{"compound": "LiY2TaO6", "space_group": "No. 146", "method": "DFT-r2SCAN", "mean electron effective mass [m_e]": 5.50}
{"compound": "PtO(PO4)", "space_group": "No. 15", "method": "DFT-r2SCAN", "plasma frequency [eV]": 1.54, "rms Fermi velocity [×10⁵ m/s]": 2.27, "resistivity times mean free path [×10⁻¹⁶ Ω m²]": 55.5, "lowest plasma frequency [eV]": 0.60, "highest plasma frequency [eV]": 2.51, "resistivity times mean free path along best axis [×10⁻¹⁶ Ω m²]": 23.2}
{"compound": "Zr2TaB6", "space_group": "No. 191", "method": "DFT-r2SCAN", "bulk modulus [GPa]": 266}
{"compound": "Sr3IrSn3", "space_group": "No. 12", "method": "DFT-r2SCAN", "nearest neighbours (Ir–Sn) [Å]": 2.68, "nearest neighbours (Sn–Sn) [Å]": 2.95, "nearest neighbours (Sr–Sn) [Å]": 3.31, "nearest neighbours (Sr–Ir) [Å]": 3.33}
{"compound": "YMg2Cu3", "space_group": "No. 194", "method": "DFT-r2SCAN", "permittivity at 633 nm (ε1)": -13, "permittivity at 633 nm (ε2)": 10}
{"compound": "CaLaCo4B4", "space_group": "No. 123", "method": "DFT-r2SCAN", "absorption of a small sphere in water (400 to 700 nm) [μm²/μm³]": 18, "absorption of a small sphere in water (700 to 1350 nm) [μm²/μm³]": 6.6}
{"compound": "CePO4", "space_group": "No. 180", "observed": "CePO4 (monazite, P21/c): formation enthalpy -1978 kJ/mol (298 K)", "method": "r2SCAN+U", "formation energy [eV/atom]": -3.34}
{"compound": "Ag5Zn2Sn", "space_group": "No. 71", "method": "DFT-r2SCAN", "states at Fermi level with spin-orbit coupling [per eV per atom]": 0.28}
{"compound": "Li(H2SeO3)(HSeO3)", "space_group": "No. 7", "method": "DFT-r2SCAN", "bulk over shear modulus": 1.39, "longitudinal sound speed [km/s]": 4.13, "transverse sound speed [km/s]": 2.50, "mean sound speed [km/s]": 2.77, "Debye temperature [K]": 373, "minimum lattice thermal conductivity [W/(m K)]": 1.0}
{"compound": "Cs2OsO5", "space_group": "No. 42", "method": "r2SCAN+rVV10", "hole mass (along a) [m_e]": 11, "hole mass (along c) [m_e]": 12, "hole mass (along b) [m_e]": 14}
{"compound": "Rb2LiAlP2", "space_group": "No. 72", "method": "DFT-HSE06", "calculated band gap [eV]": 2.62}
{"compound": "AcFe2PaO8", "space_group": "No. 119", "method": "DFT-HSE06", "calculated band gap [eV]": 1.91}
{"compound": "La3CeO4Cl4", "space_group": "No. 25", "method": "r2SCAN+U", "net magnetic moment [μB/atom]": 0.08}
{"compound": "AgSiBO4", "space_group": "No. 82", "method": "DFT-r2SCAN", "distance to the next valence band [eV]": 0.55}
{"compound": "Na3Mg2US6", "space_group": "C2/m", "method": "DFT-r2SCAN", "electron density of states mass [m_e]": 17, "effective density of conduction states at 300 K [per cm³]": 1.8e+21, "distance to the next conduction band of its spin [eV]": 0.00, "hole density of states mass [m_e]": 28, "effective density of valence states at 300 K [per cm³]": 3.7e+21, "distance to the next valence band of its spin [eV]": 0.61}
{"compound": "La4ZnGeO", "space_group": "No. 63", "method": "DFT-r2SCAN", "colour CIELAB (L*)": 75, "colour CIELAB (a*)": 4, "colour CIELAB (b*)": 4, "colour CIELAB (C*)": 6}
{"compound": "Sc3MoO7", "space_group": "No. 20", "method": "r2SCAN+U", "mean Bader basin volume (Sc) [Å³]": 8.7, "mean Bader basin volume (Mo) [Å³]": 9.3, "mean Bader basin volume (O) [Å³]": 12.9}
{"compound": "SrIrAl2", "space_group": "No. 166", "method": "DFT-r2SCAN", "volume [Å³/atom]": 22.6}
{"compound": "Cs2GeOSeS", "space_group": "C2/m", "method": "DFT-HSE06", "calculated least direct gap [eV]": 3.70, "calculated band gap with spin-orbit coupling [eV]": 3.60}
{"compound": "C8H4N2", "space_group": "No. 14", "method": "DFT-HSE06", "calculated band gap [eV]": 4.11}
{"compound": "Fr2Se2", "space_group": "No. 71", "method": "r2SCAN+rVV10 shifted to the HSE06 gap", "calculated onset above band gap [eV]": 0.47, "onset of direct absorption at 10 per μm [eV]": 4.24, "direct absorption at 589 nm [per μm]": 0.00, "efficiency of an ideal solar cell 0.5 μm thick by direct absorption [%]": 10.3}
{"compound": "LaAlSn", "space_group": "No. 187", "method": "DFT-r2SCAN", "nearest neighbours (Al–Sn) [Å]": 2.65, "nearest neighbours (La–Sn) [Å]": 3.45}
{"compound": "Rb3HPo", "space_group": "No. 221", "method": "r2SCAN+rVV10", "mean electron effective mass [m_e]": 0.33}
{"compound": "AgHgBrF2", "space_group": "P21/m", "method": "r2SCAN+rVV10", "electrons per atom (filled shells, F 2p)": 5.7, "band centre from the valence band top (filled shells, F 2p) [eV]": -3.72}